1. amorphous SiO2 with 4.1 OH/nm², band of the torsion of CH3 bonded to C (mixed with the Hf-N stretch of N bonded to two C and Hf; one mode per cell) at the reacting site after the step (O)2Hf(NEtMe)2* + H2O → (O)2Hf(NEtMe)(OH)* + HNEtMe (earlier: Hf(NEtMe)4 binds at O-H and loses NEtMe as HNEtMe, then the grafted group loses NEtMe as HNEtMe to another O-H), slab model with a cell area of 1.5 nm²: r2SCAN+rVV10 (remark: such values missed their lab check in r2SCAN+rVV10; one small patch, and a learned potential made the glass; the product may have lower forms) vibrational frequency in the harmonic approximation 302 cm^-1